Simulation summary

Mo2RuNi [I4/mmm, no. 139]
functional: MACE-MPA-0 (machine-learned potential)
volume per atom: 14 A^3/atom